{"compound": "C12H12Cl2N2O3", "space_group": "P-1", "method": "r2SCAN with spin–orbit coupling", "valence-band spin splitting Δ_v [meV]": 0.00, "k-linear spin-splitting coefficient of the valence band [eV Å]": 0.00, "CB spin splitting [meV]": 0.00, "k-linear conduction-band spin-splitting coefficient [eV Å]": 0.00}
{"compound": "LiHgPaCl6", "space_group": "#163", "method": "r2SCAN with spin–orbit coupling", "valence-band spin splitting Δ_v [meV]": 0.00, "k-linear spin-splitting coefficient of the valence band [eV Å]": 0.00, "CB spin splitting [meV]": 0.00, "k-linear conduction-band spin-splitting coefficient [eV Å]": 0.00}
{"compound": "Rb4AgAuSb2", "space_group": "#12", "method": "r2SCAN with spin–orbit coupling", "valence-band spin splitting Δ_v [meV]": 0.00, "k-linear spin-splitting coefficient of the valence band [eV Å]": 0.00, "CB spin splitting [meV]": 0.00, "k-linear conduction-band spin-splitting coefficient [eV Å]": 0.00}
{"compound": "Na3Ga2RhO6", "space_group": "C2/m", "method": "r2SCAN with spin–orbit coupling", "valence-band spin splitting Δ_v [meV]": 0.00, "k-linear spin-splitting coefficient of the valence band [eV Å]": 0.00, "CB spin splitting [meV]": 0.00, "k-linear conduction-band spin-splitting coefficient [eV Å]": 0.00}
{"compound": "ThCl4", "space_group": "I41/amd", "method": "r2SCAN with spin–orbit coupling", "valence-band spin splitting Δ_v [meV]": 0.00, "k-linear spin-splitting coefficient of the valence band [eV Å]": 0.00, "CB spin splitting [meV]": 0.00, "k-linear conduction-band spin-splitting coefficient [eV Å]": 0.00}
{"compound": "Ce3GeO8", "space_group": "I-42m", "method": "r2SCAN with spin–orbit coupling", "valence-band spin splitting Δ_v [meV]": 21, "CB spin splitting [meV]": 47}
{"compound": "C10H20O7", "space_group": "P-1", "method": "r2SCAN with spin–orbit coupling", "valence-band spin splitting Δ_v [meV]": 0.00, "k-linear spin-splitting coefficient of the valence band [eV Å]": 0.00, "CB spin splitting [meV]": 0.00, "k-linear conduction-band spin-splitting coefficient [eV Å]": 0.00}
{"compound": "PdP2S6", "space_group": "C2", "method": "r2SCAN with spin–orbit coupling", "valence-band spin splitting Δ_v [meV]": 10, "CB spin splitting [meV]": 18}